Simulation summary

We ran r2SCAN on palladium silver selenide (Pd7AgSe2) [I4/mmm, tetragonal] and found that its Pd-4d N(EF) per eV per Pd atom is 0.60, its Ag-4d N(EF) per eV per Ag atom is 0.10 and its Se-4p N(EF) per eV per Se atom is 0.75. When Sr6Pd3Au intermetallic [P2_1/m, monoclinic] is calculated with r2SCAN, the plasma energy is 1.72 eV, the square root of the mean-square Fermi velocity is 2.85 ×10⁵ m/s, the ρλ is 50.5 ×10⁻¹⁶ Ω m², the minimum plasma frequency is 1.50 eV, the Drude plasma energy (maximum over directions) is 1.84 eV and the product of bulk resistivity and mean free path (ρ0λ) along the optimal axis is 44.4 ×10⁻¹⁶ Ω m². We ran r²SCAN+U on TiFe3Bi3SrO12 [R3, rhombohedral] and found that its volume is 12.4 A^3/atom. We ran r2SCAN on Sr2YAu4Ga3 intermetallic [P-4m2, tetragonal] and found that its 4d orbital population per Y atom (occupied states) is 2.2, its yttrium 4d band centre (filled states only, Fermi level at zero) is -2.51 eV, its 5d orbital population per Au atom (occupied states) is 9.6, its gold 5d band centre (filled states only, Fermi level at zero) is -5.08 eV, its 4s orbital population per Ga atom (occupied states) is 1.5 and its gallium 4s band centre (filled states only, Fermi level at zero) is -6.42 eV. We ran r2SCAN on ZrCu3Zn [P21/m] and found that its volume is 14.2 A^3/atom. We ran r²SCAN with spin–orbit coupling on CsMnHP3O10 [C2] and found that its magnetocrystalline anisotropy energy per unit volume is 0.50 MJ/m³ and its magnetic anisotropy energy (MAE) is 0.73 meV per magnetic atom. When Sc2PtAg [Fm-3m] is calculated with r2SCAN, the N(EF) with SOC is 0.58 per eV per atom. When Nb4C3P [P6_3/mmc, hexagonal] is calculated with r2SCAN, the density of states at the Fermi level is 0.24 per eV per atom. We ran r²SCAN+U on PtNiTeO6 [P4_2nm, tetragonal] and found that its E(VB) − E(VB−1) in the spin channel of the valence-band maximum is 0.00 eV. When calcium rhodium iridium germanide (Ca2RhIrGe4) [Amm2, orthorhombic] is calculated with r2SCAN, the mean Bader atomic volume of calcium is 13.5 Å3, the mean Bader atomic volume of rhodium is 20.5 Å3, the mean Bader atomic volume of iridium is 23.4 Å3 and the mean Bader atomic volume of germanium is 20.3 Å3. We ran r2SCAN on TiRh3In2 intermetallic [P4/mmm, tetragonal] and found that its computed electronic band gap is 0.00 eV. When rubidium yttrium plutonium telluride (Rb3YPu2Te6) [C2/m, monoclinic] is calculated with HSE06, the computed minimum direct energy gap is 1.96 eV. When La2Pt6ZnP [Pmmn] is calculated with r2SCAN, the formation energy is -1.01 eV/atom. When MnAmSbO6 [P-31c] is calculated with r²SCAN+U, the saturation magnetization is 0.91 T. When barium copper fluoride (Ba3Cu2F12) [Pnnm, orthorhombic] is calculated with r²SCAN shifted to the HSE06 gap, the direct absorption edge (α = 1 μm⁻¹) is 3.19 eV, the computed optical absorption onset relative to Eg is 0.03 eV, the direct absorption edge (α = 10 μm⁻¹) is 3.70 eV, the optical absorption coefficient for vertical transitions at a wavelength of 589 nm is 0.00 per μm and the theoretical maximum power conversion efficiency of a 0.5 μm thick solar cell from direct absorption is 1.9 %. We ran r2SCAN on LaMgIn intermetallic [P-62m, hexagonal] and found that its volume is 28.7 A^3/atom. When RhPdGe [Pnma] is calculated with r2SCAN, the volume is 14.6 A^3/atom. We ran r2SCAN on zinc niobium selenide (ZnNb2Se4) [C2/m, monoclinic] and found that its incompressibility is 81 GPa. When actinium scandium oxide (AcScO3) [Imma, orthorhombic] is calculated with r²SCAN shifted to the HSE06 gap, the na(589 nm) is 2.07, the n (E ∥ b, λ = 589 nm) is 2.07 and the RI at 589 nm (along c) is 2.10. When ordered Zr0.75Ti0.25 [Imm2, orthorhombic] is calculated with r2SCAN, the density of states at the Fermi level is 0.93 per eV per atom. When SrLaIn [P63/mmc] is calculated with r2SCAN, the average QTAIM charge of Sr is 1.14 e, the average QTAIM charge of La is 1.04 e and the average QTAIM charge of In is -2.18 e. We ran r2SCAN on strontium nickel boride (SrNi3B) [Imma, orthorhombic] and found that its optical absorption per unit volume of a small spherical particle in water between 400 and 700 nm is 22 μm²/μm³ and its optical absorption per unit volume of a small spherical particle in water between 700 and 1350 nm is 4.8 μm²/μm³. We ran r2SCAN on CaIn2As2O7 [R32] and found that its computed rate of change of the minimum vertical gap with the natural logarithm of volume is -0.81 eV and its bulk modulus B is 45.4 GPa. When RbNpCl2F6 [Immm] is calculated with r²SCAN+rVV10, the magnitude of the spin contribution to the neptunium magnetic moment in the presence of SOC is 1.63 μB and the net spin moment μS from a spin-orbit calculation is 1.87 μB per formula unit.